| crystal | symmetry | system | functional | remark | result |
|---|---|---|---|---|---|
| gas-phase reaction TiF4(thf) → TiF4 + THF | - | thf: tetrahydrofuran | PBE0-D3(BJ) | - | r(Ti-O), leaving ligand, reactant geometry 2.222 Å; total Wiberg-Mayer bond order to the leaving ligand 0.24; compliance-based force constant of the bond that breaks 69 N/m; net Bader charge on the leaving group in the reactant 0.08 e; unrelaxed electronic dissociation energy 106 kJ/mol |
| ruthenium metal | - | - | PBEsol + Boltzmann transport | - | phonon-limited electrical resistivity along a at 373 K 8.51 μΩ-cm; c-axis phonon-limited resistivity at 373 K 6.55 μΩ-cm; phonon-limited electrical resistivity at 373 K, averaged over directions 7.74 μΩ-cm |
| beta-silicon nitride | P6<sub>3</sub>/m | Sb<sub>Si</sub>, q = +1, defect density 1×10²⁰ cm⁻³, without phonon-carrier scattering, orientational average | r2SCAN + T-matrix and Boltzmann transport | this method missed its lab check on dopants that give free carriers; may not be converged in the phonon mesh; this method makes the pure crystal's conductivity far too high | lattice thermal conductivity κ<sub>L</sub> at room temperature in the mass-only approximation for defect scattering 84.5 W/m-K |
| AlN(10-10) passivated with one NH<sub>2</sub> group on every outermost Al and one H atom on every outermost N | - | band of the Al-N stretch of NH bonded to Al and Hf (mixed with the motion of the slab's own bonds; one mode per cell) at the reacting site after the step N-H* + Hf(NEtMe)4 → N-Hf(NEtMe)3* + HNEtMe, slab model with a cell area of 0.9 nm² | GGA-PBEsol | not checked against measurements; the product may have lower forms; rough, from few k-points | in-plane infrared intensity I<sub>x</sub> + I<sub>y</sub> per cell 63 km/mol |
| a-SiO<sub>2</sub>/a-InGaZnO<sub>4</sub> interface with a nearby oxygen vacancy | - | 5.9 Å into the amorphous SiO2 from interface 2, total charge 0, reaction: Si-Si + H2O → Si-OH + H-Si | RPBE + transition-state theory with a kT/h prefactor | one path at one site in one model; not checked against measurements | log10 of the ZPE-corrected forward rate constant in s⁻¹ at 125 °C -10.6; log10 of the ZPE-corrected forward rate constant in s⁻¹ at 400 °C -0.7; zero-point-corrected log10 of the reverse reaction rate in s⁻¹ at 125 °C -4.4; zero-point-corrected log10 of the reverse reaction rate in s⁻¹ at 400 °C 2.9 |
| wurtzite GaN with Be on 12.5% of the cation sites and compensating vacancies on 4.17% of the N sites | - | stress-free, one quasi-random Ga42Be6N46 cell | r2SCAN+rVV10 | - | volume per cation 22.06 Å^3; c/a ratio 1.627; mean internal coordinate u 0.3765 |
| second transition state in the aqueous cleavage of the Si-H bond of Si(OH)2F-H by HF2⁻ | - | 3 further explicit waters, etchant at 1 mol/L, associative path; at this point: Si-H breaks and H transfer | ωB97M-V/SMD//B3LYP-D4 | - | Si-H WBO (bond to leaving group) 0.33; q<sub>IAO</sub>(central Si) 1.90 e; intrinsic atomic orbital (IAO) charge of the departing hydrogen -0.29 e |
| aqueous [Cu(NH3)(H2O)2]⁺ | - | T-shaped, singlet | ωB97M-V/SMD//B3LYP-D4 with 12 explicit outer waters | - | summed IAO partial charge of the outer waters 0.20 e |
| the reaction cyclo[CH(SiCl2)CHCHCHCH]* → (Cp)* + SiCl2* on Si-terminated hexagonal MoSi2(10-11) | - | - | rev-vdW-DF2 | - | Si-C bond length in the transition state (breaking bond) 2.80 Å; TS imaginary mode frequency with a frozen slab (absolute value) 193 1/cm; Bader charge on the adsorbate in the transition state (net) -1.07 e; E<sub>ZPE</sub>(TS) − E<sub>ZPE</sub>(IS) -0.05 eV |
| N_O defect in a-In-Ga-Zn-O with a cation ratio of In:Ga:Zn = 1:1:4 | - | E<sub>F</sub> = E<sub>C</sub>, relative to ½N<sub>2</sub> and ½O<sub>2</sub>, O site bonded in the pristine host to Zn at 1.91, 1.95 and 1.96 Å and In at 2.18 Å | HISS | a learned potential made the glass; not checked against measurements, and a related check on crystals missed; a single hole may be bound too weakly; one site in one model | formation energy in charge state 0 5.08 eV |
| O vacancy near the interface of amorphous Al<sub>2</sub>O<sub>3</sub> on the (001) surface of bixbyite In<sub>2</sub>O<sub>3</sub> | - | 0.0 Å into the bixbyite In2O3 from interface 1, total charge 0, reaction: the O vacancy + H2 → 2 H on its cations | r2SCAN+rVV10 | one path at one site in one model; not checked against measurements | initial-state energy relative to the isolated neutral site and gas-phase H<sub>2</sub> 0.16 eV; transition-state energy relative to the isolated neutral site and gas-phase H<sub>2</sub> 1.00 eV; relative energy of the final state (zero: separated neutral site and H<sub>2</sub> gas molecule) 0.05 eV |
| aqueous [Ni(CHN<sub>4</sub>)(H<sub>2</sub>O)<sub>5</sub>]⁺ ion | - | octahedral, triplet, ligand bound by 1 ring N; ligand, in any protonation state: tetrazolate | ωB97M-V/SMD//B3LYP-D4 with 12 explicit outer waters | - | summed IAO partial charge of the outer waters 0.26 e |
| 4H-silicon carbide | - | B<sub>C</sub>–O<sub>i</sub> center, energetically preferred configuration in each charge state | HSE | not checked against measurements | lowest principal value of the elastic dipole tensor for q = +2, E<sub>F</sub> = E<sub>VBM</sub> (positive = expansive) 5.2 eV; middle of the three eigenvalues of the elastic dipole P, charge state q = +2, Fermi level pinned at the VBM, P > 0 for expansion 16.7 eV; largest elastic dipole eigenvalue at charge +2, Fermi energy at the valence-band maximum (positive if the lattice expands) 28.8 eV |
| silicon | Fd-3m | 90° Shockley partial dislocation with an F interstitial, Burgers vector 1/6⟨112⟩, line along ⟨110⟩, glide plane (111), core structure: glide set, with the double-period reconstruction, one defect per 15.4 Å of line | r²SCAN | this method missed its lab check | segregation energy to the dislocation with E<sub>F</sub> at VBM + 0.07 eV, sign chosen so that positive means attraction 0.85 eV; segregation energy to the dislocation with E<sub>F</sub> at VBM + 0.59 eV, sign chosen so that positive means attraction 1.12 eV |
| unimolecular gas-phase decomposition of CrO<sub>2</sub>(NH<sub>2</sub>)<sub>2</sub> to CrO<sub>2</sub>(NH<sub>2</sub>) + NH<sub>2</sub> | - | - | r2SCAN-D4//ωB97X-D3(BJ) | not checked against measurements; the double hybrid and the other functionals disagree; a structure keeps a stray imaginary mode | bond dissociation energy at 0 K 2.91 eV |
| the gas-phase reaction GaH3(NMe3) → GaH3 + NMe3 | - | - | a collision-limit estimate on PBE0-D3(BJ) | not checked against measurements | upper bound on log10(k∞/s⁻¹) at 200 °C 6.2; upper bound on log10(k∞/s⁻¹) at 300 °C 8.1; upper bound on log10(k∞/s⁻¹) at 400 °C 9.4 |
| wurtzite GaN | P63mc | Mg on Ga's site next to O on N's site, charge 0, atom: O with 3 Ga at 1.99 to 2.00 Å and 1 Mg at 2.05 Å, part of the defect | r²SCAN | - | QTAIM atomic charge of O in the ground state -1.38 e |
| O_i at the C54-TiSi<sub>2</sub>(001)/TiN(111) CSL interface (Ti-terminated TiN) | - | one solute atom per 1.38 nm², matched at 7:19 surface cells, rotated by 4.2°, TiN strained by -3.1% and -3.6%, with a the shortest axis and c the longest | r²SCAN | not checked against measurements; an idealized interface, with no sites tried inside the TiN; may not be fully relaxed; the host has moments that may be an artifact; the interface was relaxed in a higher electronic state; the conductor would break within itself first | free-surface segregation energy (interstitial, bulk TiSi<sub>2</sub> reference, solute on the TiN fracture face, negative = binding) -4.46 eV |
| bare W(100) surface | - | one impact of a neutral 8 eV He atom, incidence: normal, impact parameters: 0.77 Å (first-layer W) and 1.23 Å (W, 1.5 Å deep), slab temperature: 0 K, depth origin: topmost host atom, positive downward | r2SCAN molecular dynamics | one trajectory, not a mean | ΔE<sub>pot</sub>(t = 93.2 fs) 0.30 eV |
| 5-layer stack of MoS2 in AbA BaB AcA CaC AcA stacking | - | stacking sequence read from the bottom up, capital letters denote anions | r2SCAN+rVV10 | - | in-plane lattice parameter a constrained to the monolayer value 3.171 Å |
| Pt(111) with 3.7 Br per nm² on its terrace | - | etch step *PtBr + *Br → PtBr2(g) (the Pt is an adatom, and takes Br from the terrace), 1.07 nm² cell | transition-state theory on RPBE//r2SCAN+rVV10 | not checked against measurements; its electronic state is in doubt; other bonds change too; the products lie above the transition state; the saddle may be that of another motion | log10[k(25 °C)/s⁻¹] for crossing the barrier 9.9; log10[k(250 °C)/s⁻¹] for crossing the barrier 11.0; log10[k(600 °C)/s⁻¹] for crossing the barrier 11.6 |
| splitting of a free SnF<sub>3</sub>Cl molecule into neutral SnF<sub>2</sub>Cl and F fragments | - | - | B2GP-PLYP-D3(BJ)//ωB97X-D3(BJ) | not checked against measurements | bond dissociation energy at 0 K 4.53 eV |
| aqueous cleavage of the Si-O bond of Si(OH)2-O in the ring Si(OH)2O(Si(OH)2O)3 (a cluster model of SiO2) by HF2⁻ | - | 3 additional explicit H₂O, etchant at 1 mol L⁻¹, associative reaction path | r2SCAN-D4/SMD//B3LYP-D4 | this method missed its lab check | free energy of the pre-reaction complex with respect to the isolated reactants at 25 °C -34.3 kJ/mol; Gibbs energy of activation for TS1 measured from the separated reactants (Si-F formation and H transfer, 25 °C) 13.5 kJ/mol; free energy of intermediate 1 (adduct) at 25 °C with respect to the separated reactants -12.9 kJ/mol; relative free energy of the second transition structure (H transfer) at 25 °C, with the sum of the isolated reactants set to zero 1.6 kJ/mol; G(INT2, adduct) − G(separated reactants) at 25 °C -3.8 kJ/mol; free energy of adduct intermediate IM3 with respect to the isolated reactants at 25 °C 1.9 kJ/mol |
| polar orthorhombic (Pca21) Hf<sub>0.5</sub>Zr<sub>0.5</sub>O<sub>2</sub> with In on 12.5% of the cation sites and compensating vacancies on 3.12% of the O sites | - | stress-free boundary conditions, one quasirandom Hf<sub>14</sub>Zr<sub>14</sub>In<sub>4</sub>O<sub>62</sub> simulation cell, whole-cell polarization switching that swaps polar and spacer layers | GGA-PBEsol | not checked against measurements | energy barrier for polarization reversal 42.3 meV per formula unit; energy difference between the reversed and initial states at fixed dopant positions 32.2 meV per formula unit; switched charge density along c divided by two (P<sub>s</sub>) 42.5 μC/cm2 |